Q: What does r2SCAN meta-GGA give for Al6Ga2Zr [No. 12]?
A: The reflection dip wavelength λ_dip is 700 nm and the reflectivity at the dip wavelength is 69 %.